First-principles data

Task: estimate the PBEsol (partly with r²SCAN force constants) + T-matrix and Boltzmann transport result for Ti_i in 3C-silicon carbide (F-43m) (defect charge +4, carrier-phonon scattering not included) (remark: the same calculation in r2SCAN missed its lab check on dopants that give free carriers; the defect's scattering is probably a little low; may not be converged in the phonon mesh; from a small supercell, whose images affect the defect strongly).
Answer: threshold defect concentration (lowering the lattice thermal conductivity at 300 K by 10%) 4e+18 cm⁻³ and threshold defect concentration (lowering the lattice thermal conductivity at 300 K by 50%) 6.5e+19 cm⁻³